Formula & Space group & System & Method & Result \\
\hline
BeCu & Pm-3m & Fe substituting for Be, 1 in 16 & r²SCAN & density of states within about 0.4 eV of the Fermi level 0.289 states/eV per atom; spin polarisation near the Fermi level -13.53 %; net spin moment of the cell 2.463 μB; largest spin moment on one atom 2.749 μB \\
SrPtGa$_{6}$ & P4/mmm & neutral Ga-site vacancy (9-fold site), 32-atom cell & r²SCAN & density of states within about 0.4 eV of the Fermi level 0.311 states/eV per atom \\